HgZnCl₄, free-standing 2D crystal by DFT-PBE (remark: doubtful) → lattice constant b 6.563 Å, mean nearest-neighbour distance 2.514 Å
TaNbAsP (Imm2), (010) surface, 6.8 Å film by DFT-PBEsol → surface energy 2.70 J/m²
TaFeP (Pnma), (001)-oriented surface, 3.4-Å-thick slab by DFT-PBEsol (remark: doubtful) → mean nearest-neighbour distance 2.293 Å, z_max − z_min of the slab's atomic positions 2.040 Å, shortest interatomic distance 2.163 Å
HfTa₂O₆ (P3̄m1), (112̄0)-oriented surface, 5.4-Å-thick slab by MACE-MPA-0 (machine-learned potential) → surface energy 1.26 J/m²
Sn₂S₃Se, neutral antisite selenium on the sulfur sublattice (site 1 of 3) in a sheet, periodic cell with 36 atoms by DFT-PBEsol → EA 5.26 eV
HfTiCo₂Sb₂ (R3m) by DFT-PBEsol → unit-cell parameter a 4.178 Å, cell length c 20.48 Å, density 9.454 g/cm^3, mean nearest-neighbour distance 2.520 Å, shortest interatomic distance 2.490 Å
TaMo, film with its surfaces parallel to the (100) planes, ca. 10 Å thick, outermost tantalum exchanged for tungsten by LDA (VWN) → near-Fermi-level density of states (DOS, window half-width ≈ 0.2 eV) 1.587 states/eV per atom
Sb₂SSeTe (R3m) by r²SCAN+rVV10 → hole eff. mass (directional harmonic avg.) 0.175 m_e
CrSi₂ (P6₄22), (0001)-oriented surface, 12.6-Å-thick slab by DFT (LDA) (remark: doubtful) → work function φ 4.47 eV; vs experimental value: CrSi2 (P6222): work function = 3.9 eV (approximate mid-value of reported values)
Ru₂RhCo₂ (R3m) by DFT-r2SCAN → magnetic moment per atom 0.89 Bohr magnetons per atom
Li₂CdSiGe₂ (R3m), lithium-site zinc (site 2 of 2), 1 in every 8 substituted by optB88-vdW (remark: doubtful: it includes the strain energy of another functional's geometry) → energy of substitution 1.28 eV
ThPd (Pnma) by DFT-PBEsol (remark: without LO-TO splitting) → ω_max(Γ) 140 cm⁻¹
Hf₃ZrO₈ (P2/m), neutral missing hafnium atom (site 1 of 2), periodic cell with 24 atoms by TPSS → net μ_spin per cell 3.99 μB, highest spin moment of any atom 0.585 μB
cuprite-type Au₂O, neutral missing gold atom, Au-rich limit, 24-atom supercell by DFT-r2SCAN → formation enthalpy -0.03 eV
B2 TiRu (Pm3̄m), neutral missing titanium atom, Ru-rich limit, 32-atom supercell by DFT-PBE → formation enthalpy 2.33 eV
Ge9Sn2Si (Cm) by DFT-PBEsol → volume per atom 24.4 Å³/atom
SnGeSe₂ (Pmc2₁) by rev-vdW-DF2 → volume per atom 25.3 Å³/atom
Al₂O₃ (R3̄), neutral missing aluminum atom (site 3 of 3), periodic cell with 40 atoms by DFT-PBE → computed maximum gap around the Fermi energy 5.232 eV, computed gap between the highest occupied and lowest unoccupied levels 0.000 eV; vs experimental value: undoped Al2O3 (phase not stated): band gap = 8.8 eV (direct)
Ta₃NbAs₆P₂ (Cm) by MACE-MPA-0 (machine-learned potential) → volume per atom 17.7 Å³/atom
LuCu5 (F-43m), Pt substituting for Cu (6-fold site), 1 in 20 by DFT-r2SCAN → energy of substitution -1.28 eV
Zr₂InC MAX phase (P6₃/mmc), neutral missing zirconium atom, 32-atom supercell, elemental reference states by DFT-PBE (remark: doubtful: it includes the strain energy of another functional's geometry) → formation enthalpy 5.23 eV
TaMoTe4, sheet by DFT-r2SCAN → computed band gap 0.00 eV
Ga-I, (001)-oriented surface, 11.6-Å-thick slab by DFT-PBE → work function φ 4.08 eV; vs experimental value: Ga (Cmce): work function = 4.2 eV (metallic)
Ag (Fm3̄m), silicon at a substitutional site, 1 in every 27 substituted by WC (remark: doubtful: it includes the strain energy of another functional's geometry) → energy of substitution 0.34 eV